Within r2SCAN+rVV10, CsLa4InTe4 (P2/m) is found to have an E_hull (compound itself excluded from the hull) of 50 meV/atom and a density of states at the Fermi level of 0.24 per eV per atom.